Computed values

LaPtP (I41md)
functional: r2SCAN meta-GGA
formation energy per atom: -1.55 eV per atom

Rb3AsSe4 (R3c)
functional: DFT (PBEsol)
formation energy per atom: -0.78 eV per atom

CsHgNbTe4 (I-4)
functional: r2SCAN meta-GGA
formation energy per atom: -0.59 eV per atom

SrAu5 (P6/mmm)
functional: r2SCAN+rVV10
formation energy per atom: -0.46 eV per atom

LiO2 (C2/m)
functional: optB86b-vdW
formation energy per atom: -0.94 eV per atom

Y2Se3Br (Cmcm)
functional: rev-vdW-DF2
formation energy per atom: -1.75 eV per atom

KGeClF2 (P21/m)
functional: DFT (PBE)
formation energy per atom: -2.10 eV per atom

Nb2Zn (I4/mmm), no spin
functional: r2SCAN meta-GGA
formation energy per atom: 0.02 eV per atom

NaNbOF4 (Cc)
functional: r2SCAN+rVV10
formation energy per atom: -3.27 eV per atom

PtHgCd2 (P4/mmm)
functional: r2SCAN meta-GGA
formation energy per atom: -0.18 eV per atom

rock-salt SnSb (Fm-3m)
functional: r2SCAN meta-GGA
formation energy per atom: 0.02 eV per atom

BaYTe2 (P63/mmc)
functional: r2SCAN meta-GGA
formation energy per atom: -1.79 eV per atom

RbHg2PBr2 (P-4m2)
functional: r2SCAN+rVV10
formation energy per atom: -0.77 eV per atom

BeNb2O4 (Pm)
functional: r2SCAN meta-GGA
formation energy per atom: -2.56 eV per atom

ZrNb6 (R-3m)
functional: r2SCAN meta-GGA
formation energy per atom: 0.05 eV per atom

Li3PS4 (Pna21)
functional: r2SCAN meta-GGA
formation energy per atom: -1.07 eV per atom

BaPt2Zn2 (I4/mmm)
functional: DFT (PBEsol)
formation energy per atom: -0.59 eV per atom

In3AsSe3 (Pmm2)
functional: r2SCAN+rVV10
formation energy per atom: -0.56 eV per atom

VMo2P (I-42m)
functional: r2SCAN meta-GGA
formation energy per atom: -0.51 eV per atom

Tl2TeO3 (P21/c)
functional: r2SCAN meta-GGA
formation energy per atom: -0.99 eV per atom

BaHSeI (P63mc)
functional: r2SCAN+rVV10
formation energy per atom: -1.36 eV per atom

Ba2SrO2 (Cmcm)
functional: r2SCAN meta-GGA
formation energy per atom: -2.20 eV per atom

Mg3NiPt2Sn3 (I-4m2)
functional: DFT-LDA
formation energy per atom: -0.57 eV per atom

VNi4P16 (C2/c)
functional: r2SCAN meta-GGA
formation energy per atom: -0.35 eV per atom